Computed values

[r2SCAN] LiRuO3 [P6322]: ρ = 5.76 g/cm^3, cohesion energy = 4.72 eV atom⁻¹, density of states at the Fermi level = 0.06 per eV per atom
[r2SCAN] GdNbH8 [C2/c] (remark: the magnetic order is undecided): largest atom-resolved magnetic moment = 6.84 Bohr magnetons, μ_0M_s = 0.95 T, abs((N_↑ − N_↓)/(N_↑ + N_↓)) at EF = 100 %, energy by which FM order is favored over the best competing order = 0.0 meV per magnetic atom
[the Wannier-Mott model (on r2SCAN's masses and permittivity)] cotunnite SrF2: exciton binding energy in the hydrogenic Wannier model = 1.010 eV, exciton Bohr radius (Wannier-Mott model) = 3.1 Å
[r2SCAN+U] Li3Cr2SiF12 [Fddd]: volume per atom = 11 Å3/atom
[r2SCAN] TaPdPt [Ama2]: ρ = 16.74 g/cm^3, decomposition energy ΔEd (compound minus competing phases) = -24 meV/atom, cohesion energy = 6.58 eV atom⁻¹, density of states at the Fermi level = 0.37 per eV per atom
[r2SCAN] RbTlO2 [R-3m]: heat of formation = -1.1 eV atom⁻¹
[r2SCAN] CsPb [C2/c]: ρ = 5.51 g/cm^3, decomposition energy ΔEd (compound minus competing phases) = 10 meV/atom, cohesion energy = 2.15 eV atom⁻¹
[r2SCAN+rVV10] PdSeS [Cc]: ρ = 5.59 g/cm^3, decomposition energy ΔEd (compound minus competing phases) = 39 meV/atom, cohesion energy = 3.70 eV atom⁻¹
[HSE06] MgHg4Te5 [I-4m2]: calculated electronic band gap = 0.4 eV
[r2SCAN] CaTiF5 [C2/c] (remark: the magnetic order is undecided): total magnetic moment per atom = 0.1 μB per atom
[GW (G0W0@r2SCAN)] LaTm3S6 [P21/m] (remark: 4f levels left out): calculated electronic band gap = 2.3 eV
[r2SCAN] Na6AgCl8 [Fm-3m]: total magnetic moment per atom = 0.1 μB per atom
[r2SCAN] Li3LuF6 [R-3]: ρ = 4.61 g/cm^3, decomposition energy ΔEd (compound minus competing phases) = 106 meV/atom, cohesion energy = 5.00 eV atom⁻¹
[r2SCAN+U] AgNiF4 [C2/m]: ρ = 5.17 g/cm^3
[r2SCAN] cubic KCrF3: heat of formation = -2.9 eV atom⁻¹
[r2SCAN] Hf6Rh3Au4Sn7 [R3]: volume per atom = 23 Å3/atom
[r2SCAN+rVV10] Nb5Se2 [I4/mmm]: ρ = 7.83 g/cm^3, decomposition energy ΔEd (compound minus competing phases) = 14 meV/atom, cohesion energy = 6.14 eV atom⁻¹, density of states at the Fermi level = 0.62 per eV per atom
[r2SCAN] BaBe3O4 [P-62c]: ρ = 4.39 g/cm^3, cohesion energy = 6.04 eV atom⁻¹
[r2SCAN] RbLi2YF6 [Pmc21]: volume per atom = 13 Å3/atom
[r2SCAN] Li2AuAl [F-43m]: heat of formation = -0.5 eV atom⁻¹
[r2SCAN] SrRuH8 [I4mm], no spin: volume per atom = 9 Å3/atom
[r2SCAN] LaPd3Pb2 [P6/mmm]: ρ = 10.70 g/cm^3, cohesion energy = 4.06 eV atom⁻¹, density of states at the Fermi level = 0.85 per eV per atom
[r2SCAN] LiTaPt2 [Cm]: shear modulus = 54 GPa, Young's modulus E = 136 GPa
[r2SCAN] LiY2H6 [Immm]: heat of formation = -0.6 eV atom⁻¹
[HSEsol] LaSeI [R-3m]: volume per atom = 38 Å3/atom
[r2SCAN] RbTl2GaF6 [Fm-3m]: total magnetic moment per atom = 0.0 μB per atom
[r2SCAN+U] perovskite CaCrO3: volume per atom = 10 Å3/atom
[PBEsol+DMFT at 600 K] La2CoTcO6 [P21/c], double counting: following, kelvin: 600: share of the density of states projected onto magnetic ions at the poorer edge of that gap = 39 %
[r2SCAN] Gd3SbO3 [C2/m]: ρ = 7.88 g/cm^3, decomposition energy ΔEd (compound minus competing phases) = 14 meV/atom, cohesion energy = 6.33 eV atom⁻¹
[r2SCAN+U] FeRuO4 [Cmmm]: shear modulus = 92 GPa, Young's modulus E = 240 GPa
[r2SCAN] TiRu2Os3Al4 [P4/mmm]: shear modulus = 126 GPa, Young's modulus E = 322 GPa
[PBE] NaSnN [P63mc]: total magnetic moment per atom = 0.0 μB per atom